DFT results

bare W(100), one impact of a neutral 25 eV He atom, incident along the normal, on a line that passes 1.29 Å from W at the top and 1.64 Å from W at the top, slab at 0 K by r2SCAN molecular dynamics (remark: not checked against measurements; one trajectory, not a mean) → number of substrate bonds left broken 0.00
pristine Pt(111), one impact of a neutral 6.8 eV Xe atom, impact at 30° to the surface normal on a slab at 0 K, incoming line at perpendicular distances of 1.38 and 1.12 Å from two uppermost Pt atoms by r2SCAN molecular dynamics (remark: not checked against measurements; one trajectory, not a mean) → number of substrate bonds left broken 0.00
(0001)-oriented graphite, one impact of a neutral 48 eV Ar atom, incident along the normal, on a line that passes 0.08 Å from C at the top and 1.36 Å from C at the top, slab at 0 K by r2SCAN molecular dynamics (remark: not checked against measurements; one trajectory, not a mean) → number of substrate bonds left broken 0.00
monolayer of MoS2, one impact of a neutral 25 eV H atom, incident along the normal, on a line that passes 1.44 Å from S at the top and 1.89 Å from S at the top, slab at 0 K by r2SCAN molecular dynamics (remark: not checked against measurements; one trajectory, not a mean) → number of substrate bonds left broken 0.00